When orthorhombic Si₂Te [Cmcm] is calculated with Boltzmann equation in r2SCAN+rVV10, the share of the lattice thermal conductivity that is tunnelling between modes at 300 K by the Boltzmann equation in r2SCAN is 0.00 % and the mean width of the phonons, as a share of their frequency, in r2SCAN with dispersion forces at 300 K is 0.8 %.
When Na2Sn4O9 [P-3c1] is calculated with Boltzmann equation in r2SCAN+rVV10, the share of the lattice thermal conductivity that is tunnelling between modes at 300 K by the Boltzmann equation in r2SCAN is 4.47 %, the ratio of the lattice thermal conductivity in r2SCAN with dispersion forces at 300 K in the best direction to that in the worst is 1.03, the lattice thermal conductivity in r2SCAN with dispersion forces at 300 K in the worst direction is 9.44 W/(m K), the mean width of the phonons, as a share of their frequency, in r2SCAN with dispersion forces at 300 K is 1.6 % and the mean lattice thermal conductivity at 300 K by the Boltzmann equation in r2SCAN is 9.64 W/(m K).
We ran Boltzmann equation in r2SCAN on diamond cubic Si [Fd-3m] and found that its share of the lattice thermal conductivity that is tunnelling between modes at 300 K by the Boltzmann equation in r2SCAN is 1.00 %, its ratio of the best direction's lattice thermal conductivity to the worst's at 300 K by the Boltzmann equation in r2SCAN is 1.00, its lattice thermal conductivity in its worst direction at 300 K by the Boltzmann equation in r2SCAN is 159.71 W/(m K), its mean width of the phonons, as a share of their frequency, at 300 K by the Boltzmann equation in r2SCAN is 0.30 % and its mean lattice thermal conductivity in r2SCAN at 300 K is 159.7 W/(m K). In the lab, Si (Fd-3m) shows a thermal conductivity of 150 W/(m K) (bulk).
When stannite CZGeS [I4̄2m] is calculated with Boltzmann equation in r2SCAN, the share of the lattice thermal conductivity that is tunnelling between modes at 300 K by the Boltzmann equation in r2SCAN is 1.78 %, the ratio of the best direction's lattice thermal conductivity to the worst's at 300 K by the Boltzmann equation in r2SCAN is 1.15, the lattice thermal conductivity in its worst direction at 300 K by the Boltzmann equation in r2SCAN is 8.39 W/(m K), the mean width of the phonons, as a share of their frequency, at 300 K by the Boltzmann equation in r2SCAN is 2.40 % and the mean lattice thermal conductivity in r2SCAN at 300 K is 9.2 W/(m K).
We ran Boltzmann equation in r2SCAN on monoclinic KLa₂NbO₆ [C2/m] and found that its share of the lattice thermal conductivity that is tunnelling between modes at 300 K by the Boltzmann equation in r2SCAN is 11.06 %, its ratio of the best direction's lattice thermal conductivity to the worst's at 300 K by the Boltzmann equation in r2SCAN is 1.52, its lattice thermal conductivity in r2SCAN at 300 K in the worst direction is 3.02 W/(m K), its mean width of the phonons, as a share of their frequency, at 300 K by the Boltzmann equation in r2SCAN is 2.41 % and its mean lattice thermal conductivity at 300 K by the Boltzmann equation in r2SCAN is 3.85 W/(m K).
When orthorhombic La₄O₄SeS₂ [Amm2] is calculated with Boltzmann equation in r2SCAN, the share of the lattice thermal conductivity that is tunnelling between modes at 300 K by the Boltzmann equation in r2SCAN is 3.02 %, the ratio of the best direction's lattice thermal conductivity to the worst's at 300 K by the Boltzmann equation in r2SCAN is 2.07, the lattice thermal conductivity in r2SCAN at 300 K in the worst direction is 3.87 W/(m K), the mean width of the phonons, as a share of their frequency, at 300 K by the Boltzmann equation in r2SCAN is 1.67 % and the mean lattice thermal conductivity at 300 K by the Boltzmann equation in r2SCAN is 6.28 W/(m K).
When In2TeS4 [I4/m] is calculated with Boltzmann equation in r2SCAN+rVV10, the share of the lattice thermal conductivity that is tunnelling between modes at 300 K by the Boltzmann equation in r2SCAN is 2.73 %, the ratio of the best direction's lattice thermal conductivity to the worst's at 300 K by the Boltzmann equation in r2SCAN is 1.14, the lattice thermal conductivity in its worst direction at 300 K by the Boltzmann equation in r2SCAN is 3.97 W/(m K), the mean width of the phonons, as a share of their frequency, at 300 K by the Boltzmann equation in r2SCAN is 2.89 % and the mean lattice thermal conductivity in r2SCAN with dispersion forces at 300 K is 4.16 W/(m K).
We ran Boltzmann equation in r2SCAN on GaAl4Sb5 [Imm2] and found that its share of the lattice thermal conductivity that is tunnelling between modes at 300 K by the Boltzmann equation in r2SCAN is 0.43 %, its ratio of the best direction's lattice thermal conductivity to the worst's at 300 K by the Boltzmann equation in r2SCAN is 1.32, its lattice thermal conductivity in its worst direction at 300 K by the Boltzmann equation in r2SCAN is 32.84 W/(m K), its mean width of the phonons, as a share of their frequency, in r2SCAN at 300 K is 0.3 % and its mean lattice thermal conductivity at 300 K by the Boltzmann equation in r2SCAN is 37.95 W/(m K).
We ran Boltzmann equation in r2SCAN on rhombohedral magnesium carbodiimide [R3̄m] and found that its share of the lattice thermal conductivity that is tunnelling between modes at 300 K by the Boltzmann equation in r2SCAN is 1.05 %, its ratio of the best direction's lattice thermal conductivity to the worst's at 300 K by the Boltzmann equation in r2SCAN is 1.22, its lattice thermal conductivity in its worst direction at 300 K by the Boltzmann equation in r2SCAN is 23.76 W/(m K), its mean width of the phonons, as a share of their frequency, at 300 K by the Boltzmann equation in r2SCAN is 1.11 % and its mean lattice thermal conductivity in r2SCAN at 300 K is 25.48 W/(m K).
We ran Boltzmann equation in r2SCAN on tetragonal ZnGa₂GeN₄ [I4̄2m] and found that its share of the lattice thermal conductivity that is tunnelling between modes at 300 K by the Boltzmann equation in r2SCAN is 0.22 %, its ratio of the best direction's lattice thermal conductivity to the worst's at 300 K by the Boltzmann equation in r2SCAN is 1.05, its lattice thermal conductivity in r2SCAN at 300 K in the worst direction is 85.0 W/(m K), its mean width of the phonons, as a share of their frequency, at 300 K by the Boltzmann equation in r2SCAN is 0.39 % and its mean lattice thermal conductivity at 300 K by the Boltzmann equation in r2SCAN is 86.00 W/(m K).
We ran Boltzmann equation in r2SCAN+rVV10 on tetragonal lithium aluminum ditelluride [I4̄2d] and found that its share of the lattice thermal conductivity that is tunnelling between modes at 300 K by the Boltzmann equation in r2SCAN is 1.52 %, its ratio of the best direction's lattice thermal conductivity to the worst's at 300 K by the Boltzmann equation in r2SCAN is 1.34, its lattice thermal conductivity in its worst direction at 300 K by the Boltzmann equation in r2SCAN is 5.63 W/(m K), its mean width of the phonons, as a share of their frequency, at 300 K by the Boltzmann equation in r2SCAN is 1.02 %, its mean lattice thermal conductivity at 300 K by the Boltzmann equation in r2SCAN is 6.27 W/(m K) and its mean lattice thermal conductivity in r2SCAN with dispersion forces at 300 K in grains of 20 nm is 1.75 W/(m K).
We ran Boltzmann equation in r2SCAN+rVV10 on HfSe3 [P21/m] and found that its share of the lattice thermal conductivity that is tunnelling between modes at 300 K by the Boltzmann equation in r2SCAN is 2.26 %, its ratio of the best direction's lattice thermal conductivity to the worst's at 300 K by the Boltzmann equation in r2SCAN is 9.35, its lattice thermal conductivity in its worst direction at 300 K by the Boltzmann equation in r2SCAN is 0.86 W/(m K), its mean width of the phonons, as a share of their frequency, at 300 K by the Boltzmann equation in r2SCAN is 2.17 % and its mean lattice thermal conductivity in r2SCAN with dispersion forces at 300 K is 4.4 W/(m K).
We ran Boltzmann equation in r2SCAN on tetragonal Al₂GeS [I4̄2d] and found that its share of the lattice thermal conductivity that is tunnelling between modes at 300 K by the Boltzmann equation in r2SCAN is 1.48 %, its ratio of the best direction's lattice thermal conductivity to the worst's at 300 K by the Boltzmann equation in r2SCAN is 1.06, its lattice thermal conductivity in its worst direction at 300 K by the Boltzmann equation in r2SCAN is 16.38 W/(m K), its mean width of the phonons, as a share of their frequency, at 300 K by the Boltzmann equation in r2SCAN is 0.72 % and its mean lattice thermal conductivity in r2SCAN at 300 K is 16.7 W/(m K).
We ran Boltzmann equation in r2SCAN on TiGeO4 [Cmmm] and found that its share of the lattice thermal conductivity that is tunnelling between modes at 300 K by the Boltzmann equation in r2SCAN is 2.59 %, its ratio of the best direction's lattice thermal conductivity to the worst's at 300 K by the Boltzmann equation in r2SCAN is 2.18, its lattice thermal conductivity in its worst direction at 300 K by the Boltzmann equation in r2SCAN is 12.61 W/(m K), its mean width of the phonons, as a share of their frequency, at 300 K by the Boltzmann equation in r2SCAN is 2.40 % and its mean lattice thermal conductivity in r2SCAN at 300 K is 18.8 W/(m K).
We ran Boltzmann equation in r2SCAN on orthorhombic antiperovskite Ca₃SiO [Pnma] and found that its share of the lattice thermal conductivity that is tunnelling between modes at 300 K by the Boltzmann equation in r2SCAN is 14.82 %, its ratio of the best direction's lattice thermal conductivity to the worst's at 300 K by the Boltzmann equation in r2SCAN is 1.07, its lattice thermal conductivity in its worst direction at 300 K by the Boltzmann equation in r2SCAN is 3.40 W/(m K), its mean width of the phonons, as a share of their frequency, at 300 K by the Boltzmann equation in r2SCAN is 2.52 % and its mean lattice thermal conductivity in r2SCAN at 300 K is 3.5 W/(m K).
When rhombohedral Lu₃AlO₆ [R3̄] is calculated with Boltzmann equation in r2SCAN, the share of the lattice thermal conductivity that is tunnelling between modes at 300 K by the Boltzmann equation in r2SCAN is 3.56 %, the ratio of the best direction's lattice thermal conductivity to the worst's at 300 K by the Boltzmann equation in r2SCAN is 1.13, the lattice thermal conductivity in its worst direction at 300 K by the Boltzmann equation in r2SCAN is 10.60 W/(m K), the mean width of the phonons, as a share of their frequency, at 300 K by the Boltzmann equation in r2SCAN is 1.49 % and the mean lattice thermal conductivity in r2SCAN at 300 K is 11.5 W/(m K).